Computed values

## SnS2-supported SnSSe layer (Se-Sn-S bottom to top) under the AbC AcB → AbC BaC sliding transition, sites lettered from the bottom, anions in capitals, strained to a common lattice
r2SCAN+rVV10 results
remark: not checked against measurements
lattice constant: 3.694 angstrom
ε_biax(SnS2 layer): 1.07 %
biaxial mismatch strain in the SnSSe (Se-Sn-S from the bottom) layer: -1.12 %
magnitude of ΔV across a lone SnSSe layer on this lattice: 0.303 V
change in the potential step ΔV = V(vacuum above) − V(vacuum below): -14.3 mV
switchable 2D polarization (half the absolute change in out-of-plane dipole moment per unit area): 0.063 pC/m

## initially bare hexagonal La2O3(0001), after replacing 7.5 O per nm² by 2 Cl each, reaction O(surface) + 2 HCl(g) → 2 Cl(surface) + H2O(g), 1.20 nm² cell
RPBE//r2SCAN+rVV10 results
remark: not checked against measurements; a rebuilt layer, which a real surface needn't reach
mean reaction energy between zero coverage and this coverage: -2.25 eV
average ΔE of reaction over the coverage range from 5.8 per nm² to the present coverage: -1.71 eV

## bare Ru(0001), band of the rock of CH3 bonded to N (the highest in wavenumber of 3 such; one mode per cell) at the reacting site before the step SiMe3* → SiMe2* + Me* (earlier: SiMe3(NMe2) dissociates at its bond to NMe2), 1.0 nm² cell
GGA-PBEsol results
remark: such values missed their lab check in r2SCAN+rVV10
harmonic vibrational frequency: 1157 cm-1

## Ga-doped polar orthorhombic Hf0.75Zr0.25O2 (Pca2₁) with Ga on 12.5% of cation sites and charge-compensating vacancies on 3.12% of O sites, stress-free, one quasi-random Hf21Zr7Ga4O62 cell
DFT-LDA results
remark: not checked against measurements
B_VRH: 202 GPa
VRH shear modulus: 88 GPa

## a-InGaO (In:Ga = 3:1), O atom (bonded to 3 In and 1 Ga at 2.01 to 2.28 Å), defect-free, quenched sample 5
HSE06 on r2SCAN geometries results
remark: such values missed their lab check; a learned potential made the glass
¹⁷O quadrupolar coupling constant C_Q: 2.78 MHz

## H-terminated Si(100)-(2×1) (one H per dimer atom), etch step (*Si)2(*SiH)SiBr + HBr(g) → (*Si)(*SiH)SiBr2 + *SiH (HBr breaking the Si-Si back bond), 1.18 nm² cell
rev-vdW-DF2//r2SCAN+rVV10 results
remark: not checked against measurements
energy of adsorption before reaction (negative = favourable): -0.20 eV
product energy relative to the separated reactants: -0.08 eV

## gas-phase reaction Ga(CH3O)2(CH3) + CH3OH → Ga(CH3O)3 + CH4
ωB97M-V//ωB97X-D3(BJ) results
Eckart transmission coefficient for the highest-energy transition state at 100 °C: 4.9
Eckart transmission coefficient for the highest-energy transition state at 200 °C: 2.5
Eckart transmission coefficient for the highest-energy transition state at 300 °C: 1.8
Eckart transmission coefficient for the highest-energy transition state at 400 °C: 1.5

## clean wz-ZnO(10-10) surface, ordered monolayer of the thiol C11H22S (R-SH → RS* + H*, R = undec-10-enyl, H* on a surface anion), 2.98 molecules per nm², 1 per cell
rev-vdW-DF2 results
remark: this kind of calculation missed its lab check; such tilts were far too large
tail-group tilt (from surface normal): 60 degrees

## homogeneous gas reaction in which Ga(C2H5)F2 and Zn(C2H5)2 swap ligands to yield Ga(C2H5)2F and Zn(C2H5)F
PBE0-D3(BJ)//ωB97X-D3(BJ) results
remark: not checked against measurements
molar reaction enthalpy Δ_rH at T = 298 K: -12.5 kJ/mol

## the aqueous equilibrium [Au(C2H3N3)(OH)] + C2H2N3⁻ ⇌ [Au(C2H2N3)2]⁻ + H2O, ligand, in any protonation state: 1,2,4-triazole
ωB97M-V/SMD//B3LYP-D4 with 12 explicit outer waters results
remark: this method missed its lab check; the method's mean absolute error on like measurements is 2.5 log units
log stability constant (log₁₀ K) at 25 °C: 12.8
standard reaction Gibbs energy at 25 °C: -73.0 kJ/mol

## adsorbed Cl atom on the Si-terminated NbSi2(10-12) surface precovered with 11.7 F atoms/nm², 1.53 nm² cell
r2SCAN+rVV10//rev-vdW-DF2 results
remark: the same calculation in rev-vdW-DF2 missed its lab check on clean surfaces; the surface itself rearranges; the layer rearranges into a lower form than its reference; the layer has a lower arrangement that the search missed; may include a further rebuilding of the surface
adsorption energy (negative values indicate binding): -3.92 eV

## CC(O)O(a) → CO2(a) + C(a) on the iridium (100) surface
optB88-vdW//rev-vdW-DF2 results
remark: not checked against measurements
reaction energy E_rxn, non-interacting separate adsorbates: -0.42 eV

## silicon vacancy (V_Si) in the vicinity of the Si(001)-HfO2 interface, 1.7 Å into the Si from interface 1, the upper (001) face of Si against HfO2, at a site bonded to 4 Si
r²SCAN results
remark: one site in one model; the defect moves or rebonds away from this site; includes a wider rearrangement of the stack; the carrier is trapped on other atoms nearby; not converged with the cell's size; the same calculation in HSE06 missed its lab check
effective correlation energy U for defect charge q = -1: -0.17 eV

## a-InGaO (In:Ga = 1:2), O atom (bonded to 2 In and 1 Ga; to 1 In and 2 Ga without the defect; 3.13 Å from the defect) at an O vacancy (charge +2; the missing O was bonded to 1 In and 2 Ga; nearest metals In at 2.1 Å, Ga at 2.2 Å, Ga at 2.4 Å, Ga at 3.0 Å and Ga at 3.7 Å)
r²SCAN results
remark: not checked against measurements; a learned potential made the glass; includes a lasting rearrangement of the glass; without the cell's charged background, about 0.2 eV higher per unit of positive charge; with the core hole its sign may differ
initial-state O 1s binding energy relative to the average for oxygen in the defect-free film: -0.14 eV
initial-state ΔBE(O 1s) vs. the same atom without the defect: -0.22 eV

## α-cristobalite SiO2(101) slab with single (Q3) silanols at a coverage of 4.9 nm⁻², Sr atom (bonded to 10 C, and to 3 O of the surface) of intact adsorbed SrCp2, coverage 0.61 per nm²
r2SCAN ΔSCF on r2SCAN+rVV10 geometries results
remark: its lab check passed, but had no case like this; its calibration, in a metal, may not carry over
Sr 3d5/2 BE (vs. E_vac of the adsorbate-free surface, one-point calibration to experiment): 138.32 eV

## amorphous multicomponent oxide with In, Ga and Zn cations in a mole ratio of 3:1:1, O atom (bonded to 2 In, 1 Ga and 1 Zn; 3.65 Å from the defect) at interstitial H (charge +1; as a hydroxyl; nearest metals In at 2.6 Å, In at 2.6 Å, In at 2.6 Å, Ga at 2.7 Å and In at 2.8 Å)
HSE06 on r2SCAN geometries results
remark: such values missed their lab check; a learned potential made the glass; includes a lasting rearrangement of the glass
¹⁷O quadrupolar coupling constant C_Q: 2.28 MHz

## monolayer AgGaP2S6 in the CuInP2S6 structure, relaxed from a polar start
r²SCAN results
remark: the same calculation in r2SCAN+rVV10 missed its lab check; it has no polar well
z of the mobile cation relative to the layer's middle: 0.001 angstrom

## rutile (TiO2), Ir(Ti), net spin 2 μB at charge +1 and 1 μB at charge 0
r²SCAN results
remark: depends on the cell's size; such barriers missed their lab check, and real ones can be far lower
classical barrier for electron capture at charge state +1 (configuration-coordinate diagram): 0.20 eV
non-radiative electron-capture barrier by Marcus theory, starting from charge state +1: 0.16 eV

## hydroxylated monoclinic HfO2(-111) surface with terminal and bridging OH densities of 2.3 and 2.3 nm⁻², respectively, reaction O-H* + Mn(iPr-amd)2 → O-Mn(iPr-amd)* + HiPr-amd (first ligand exchange; iPr-amd = N,N'-diisopropylacetamidinato), 1.31 nm² cell
RPBE//r2SCAN+rVV10 results
remark: r2SCAN+rVV10 missed its lab check on barriers; a barrierless path may exist
overall reaction barrier, maximum energy rise from any state to a subsequent state, including product desorption: 1.68 eV

## clean (110)-oriented RuAl surface, O atom (bonded to C; O-C 1.15 Å; one of 2 alike) of intact adsorbed dicobalt hexacarbonyl tert-butylacetylene, coverage 1.00 per nm²
r2SCAN+rVV10 results
remark: partly dissociated, with a bond stretched by over 18%; at best metastable, as a reacted form is lower
height h above the top non-H atom of the adsorbate-free slab: 5.0 angstrom

## substrate-free ZrO2 film 6 cation layers thick, cut parallel to the (001) plane of the monoclinic P21/c crystal, 2×1 cell, bare, doped with 1 Zn for Zr and 1 O vacancy per 54 Å² cell, dopants in the middle layers
r2SCAN+rVV10 results
remark: not checked against measurements; the doped film is only metastable
mean CN_eff(Zn): 4.8
mean Zn bond distance: 2.045 angstrom
mean Bader charge q_B of zinc: 1.35 e
d_min(Zn–V_O): 2.26 angstrom
mean Δ(bond vector) far from dopants: 0.13 angstrom

## MoO2Cl2* dissociation to MoOCl2* + O* on CO/Mo(110) with 7.1 CO species/nm², 1.12 nm² cell
harmonic transition-state theory on r2SCAN+rVV10//rev-vdW-DF2 results
remark: the same calculation in rev-vdW-DF2 missed its lab check on clean surfaces' barriers; may be too fast, as any rise to the separated fragments isn't counted
log10 of the reactive sticking coefficient at 300 °C, neglecting site blocking by the layer: 0.0

## Al4Sb3As in #215, Cl(Sb), an ordered alloy
HSE results
maximum stable charge state, q_max: 2 e
lowest value of q among the stable charge states: 0.00 e

## CdTe in #216, in uniaxial strain normal to (100), lateral lattice held
r²SCAN results
small-strain constrained modulus: 52 GPa

## Ni(PF3)4* dissociation to Ni(PF3)3* and PF3* on the mixed Ni/Si termination of NiSi(010) (b < a < c setting)
r2SCAN+rVV10//rev-vdW-DF2 results
remark: the same calculation in rev-vdW-DF2 missed its lab check; the surface itself rearranges; only an estimate, as no saddle converged
activation energy from the adsorbed reactant: 1.30 eV
E_TS relative to the gas-phase reactant: 0.74 eV

## Nb2O5 (amorphous), reaction Nb-O + H2 → Nb-H + H-O of one molecule with one Nb-O bond, at one 2 Å bond picked as typical, with the attacked Nb bonded to 6 O, and the leaving O to 2 Nb at an angle of 163° to the bond
transition-state theory on r2SCAN+rVV10 results
remark: not checked against measurements; a learned potential made the glass; reducing the cations instead may be far more favourable; rough, as the saddle's unstable mode wasn't resolved; the attacked bond doesn't fully break; a higher saddle may lie on the way; no tunnelling or back reaction
log10 of the frequency factor in s⁻¹ at 25 °C, zero-point term included: 12.2
log10 of the frequency factor in s⁻¹ at 400 °C, zero-point term included: 12.0
log10 of the frequency factor in s⁻¹ at 900 °C, zero-point term included: 11.8

## surface step HCOOH* → HCO* + OH* on Rh (111) precovered by 1.3 (Cp) per nm², 1.57 nm² cell
optB88-vdW//rev-vdW-DF2 results
remark: not checked against measurements
reaction energy E_rxn, non-interacting separate adsorbates: -0.16 eV

## Pca2₁ ZrO2 with 12.5% Ce on the cation sites, clamped to the polar phase's (111) plane at +2% biaxial strain, in its own lowest orientation, one quasi-random Zr28Ce4O64 cell
HSE06 on r2SCAN+rVV10 geometries results
remark: not checked against measurements
top of the occupied states relative to that of the polar orthorhombic Pca2_1 film, anion-aligned: 0.00 eV
conduction-band offset relative to the polar Pca21 film (anion-aligned): 0.00 eV

## bare (10-10)-oriented AlN surface, recoil ejection of Al from the surface, kick 50° from the outward normal at a random open azimuth to the Al atom, which has 3 Al-N bonds to the surface and lies 0.21 Å below the highest atom, 0.93 nm² cell at 0 K, one trajectory after a recoil of 22.91 eV
r2SCAN molecular dynamics results
restoring force F acting on the recoiling Al atom at 58.77 fs: 1.82 eV/Å
restoring force F acting on the recoiling Al atom at 75.92 fs: 0.67 eV/Å
restoring force F acting on the recoiling Al atom at 96.04 fs: 0.32 eV/Å

## polar orthorhombic (Pca21) Hf0.25Zr0.75O2 with Ca on 3.12% of the cation sites and compensating vacancies on 1.56% of the O sites, stress-free, one quasi-random Zr24Hf7CaO63 cell, uniform polarization reversal through the tetragonal structure
r2SCAN+rVV10 results
transition-state volume per cation: 33.90 Å^3
computed VBM–CBM gap (at the transition state): 4.28 eV

## a-InZnO (In:Zn = 1:3), In atom (with a share of the trapped electrons; neighbours O at 2.10, 2.13, 2.26, 2.36 and 2.36 Å; nearest metal Zn at 3.00 Å; 2.18 Å from the defect) at an O vacancy (charge 0; the missing O was bonded to 2 In and 2 Zn; nearest metals Zn at 1.8 Å, In at 2.2 Å, In at 2.2 Å, Zn at 2.4 Å and Zn at 3.1 Å)
r²SCAN results
remark: not checked against measurements; a learned potential made the glass; it may ionize in a larger cell; with the core hole its sign may differ
initial-state In 1s binding energy relative to the average for indium in the defect-free film: 0.61 eV
initial-state ΔBE(In 1s) vs. the same atom without the defect: 0.40 eV

## hydroxylated α-Al2O3(0001), with 15.3 bridging OH per nm², reaction O-H* + SiMe(OMe)3 → O-SiMe(OMe)2* + MeOH (first ligand exchange), 1.37 nm² cell
rev-vdW-DF2//r2SCAN+rVV10 results
remark: r2SCAN+rVV10 missed its lab check on barriers; the saddle may be that of another motion
activation energy from the adsorbed state: 0.86 eV
transition state energy E_TS referenced to the non-interacting reactants: 0.04 eV
activation barrier for the reverse reaction, starting from the adsorbed products: 1.02 eV
effective barrier with desorption included (largest climb from any state to a later one along the reaction path): 0.86 eV